DFT results

According to r2SCAN+rVV10, MoCl5 adsorbed on a full inhibitor layer of (dimethylamino)trimethylsilane (bound by SiMe3(NMe2) → SiC5H14N* + ½ H2; 2.0 per nm²), less one molecule per cell, on bare Mo(110) (1.54 nm² cell) has a minimum Cl(molecule)–Mo(surface) distance of 2.45 angstrom, a minimum adsorbate–surface Mo–Mo distance of 2.63 angstrom, a height of the precursor Mo atom above the topmost heavy atom of the undisturbed layer of -2.5 angstrom and a Q_Bader(adsorbate) of -1.97 e.